When CoNi in R-3m, rhombohedral is calculated with LDA (remark: doubtful: it includes the strain energy of another functional's geometry), the ΔE (vs. P4/nmm phase) is 8.95 meV/atom.
We ran RPA@r²SCAN on ZrS in P63mc, hexagonal (remark: doubtful: it includes the strain energy of another functional's geometry) and found that its ΔE (vs. P4/nmm phase) is 430.5 meV/atom.
We ran rSCAN on B2 RuSi (remark: doubtful: it includes the strain energy of another functional's geometry) and found that its ΔE (vs. P4/nmm phase) is -153.9 meV/atom.
We ran PET-OMat-S (machine-learned potential) on TiNi in R-3m (remark: doubtful: it relaxed to a cell whose proportions differ from the given one's by over 8%) and found that its ΔE (vs. P4/nmm phase) is 203.6 meV/atom.